{"compound": "rock-salt KF", "method": "PET-OMAD-S (machine-learned potential)", "bulk modulus B [GPa]": 31, "observed": "bulk modulus = 31.8 GPa"}